DFT results

r²SCAN predicts that Sc2AuAlC in P4/mmm has a N(E_F) with SOC of 0.50 per eV per atom.